r2SCAN molecular dynamics run on chlorinated rutile TiO2(110), with 2.6 terminal Cl and 2.6 bridging Cl per nm², recoil ejection of TiCl from the surface, kick along the outward normal to the group TiCl as a whole, which has 5 Ti-O bonds to the surface and whose Ti lies 2.21 Å below the highest atom, 1.15 nm² cell at 0 K, one trajectory after a recoil of 23.34 eV finished: vertical displacement of TiCl at 7.38 fs = 0.540 Å, vertical displacement of TiCl at 14.93 fs = 1.06 Å, vertical displacement of TiCl at 22.81 fs = 1.55 Å, vertical displacement of TiCl at 31.3 fs = 2.01 Å, vertical displacement of TiCl at 42.47 fs = 2.52 Å, vertical displacement of TiCl at 56.11 fs = 3.05 Å